DFT results

O atom in an interstitial position near the boundary between monoclinic HfO2(001) and amorphous SiO2, 0.3 Å into the monoclinic HfO2 from interface 2, bonded to 2 O at charge +2, bonded to 2 Hf + 1 Si at charge -2 by HSE06 (remark: one site in one model; a metastable level; this method missed its lab check; includes rebonding) => ε_vert(-1→0) − E_VBM(monoclinic HfO2) 0.31 eV, Franck-Condon relaxation energy in charge state 0 after the vertical transition from -1 2.50 eV, mass-weighted distortion ΔQ (0/-1) 5.1 amu^½ Å